Computed values

| crystal | symmetry | functional | real permittivity ε′ at 633 nm | imaginary part of the dielectric function at 633 nm |
|---|---|---|---|---|
| Y2LaCa | R-3m, #166 | r²SCAN | -8.5 | 16 |
| CeRh2Sn | Amm2 | r²SCAN | 13 | 29 |
| NiRu2PtAl4 | R-3m | r²SCAN | 0.62 | 15 |
| AlCr4S8 | F-43m | r²SCAN | 11 | 4.4 |
| AlZr3B4 | Pmmm, #47 | r²SCAN | 6.8 | 20 |
| Sr2Pt4Zn3Ga | P-4m2 | r²SCAN | -9.4 | 18 |
| AlRu3Ti2 | P4/mmm, #123 | r²SCAN | 21 | 24 |
| PtCa2B10 | Pbam, #55 | r²SCAN | 14 | 13 |
| VNi6 | R-3m | r²SCAN | -19 | 26 |
| C15 Ir2Nd | - | r²SCAN | -13 | 36 |
| In3PtY2 | Pmm2, #25 | r²SCAN | -0.61 | 22 |
| SnTiCu2 | P63/mmc, #194 | r²SCAN | 7.3 | 27 |
| Sc3Ni8Zn | R3m | r²SCAN | -11 | 20 |
| EuAg5In | Pnma | r²SCAN | -14 | 14 |
| CuNi2Te4 | Fd-3m | r²SCAN | -1.5 | 14 |
| LaScPd4 | Cmcm | r²SCAN | 9.7 | 22 |
| FeCrV2 | P4/mmm, #123 | r²SCAN | 12 | 26 |
| Rh4TaTi5 | P4/mmm, #123 | r²SCAN | 1.8 | 16 |
| ZrAl2B6 | P6/mmm | r²SCAN | 0.84 | 14 |
| Ni2La2Te | P-6m2, #187 | r2SCAN+rVV10 | 6.1 | 13 |
| IrPt2Zn4 | Cmmm | r²SCAN | -10 | 22 |
| Pd5Al2Ge | Pbam | r²SCAN | -3.8 | 15 |
| SbTe2Se6 | C2/m, #12 | r2SCAN+rVV10 | 24 | 17 |
| Al4PtRuNi2 | R-3m, #166 | r²SCAN | -6.2 | 11 |
| NiBiTe | Pmn21, #31 | r²SCAN | 0.63 | 26 |
| BiCu4Sr | F-43m, #216 | r²SCAN | -1.9 | 17 |
| LaRhCuGaSn | P4/nmm | r²SCAN | -1.8 | 20 |
| BiIn3Au4Ba2 | P-4m2, #115 | r²SCAN | -10 | 17 |
| Zn23Zr6B | Fm-3m, #225 | r²SCAN | 2.9 | 28 |
| V3C2P | P63/mmc, #194 | r²SCAN | -5.6 | 22 |
| Rh3GaAl2 | P4/mmm | r²SCAN | 1.8 | 14 |
| Cr4AuS8 | F-43m, #216 | r²SCAN | 7.0 | 3.6 |